Simulation summary

Calculations on Si: silicon with 1 As added and 3 Si removed, in charge state −1, structure 2e1715 with r²SCAN yield an energy relative to the initial configuration of -1.01 eV.

Calculations on HfO2: polar orthorhombic HfO2 with 1 N, 1 Ti and 1 H added, and 1 Hf and 2 O removed, in charge state +2, structure 9a14b0 with PBEsol yield an energy relative to the initial configuration of -0.47 eV.